Computed values

| Crystal | System | Method | r_min(Ce–O), charge state q = 0 [Å] | Displacement of Ce from the lattice site in charge state 0 [Å] | r_min(Ce–O), charge state q = -1 [Å] | Displacement of Ce from the lattice site in charge state -1 [Å] |
|---|---|---|---|---|---|---|
| m-hafnium dioxide | cerium substitutional on hafnium (CeHf) | HSE | 2.13 | 0.06 | 2.21 | 0.09 |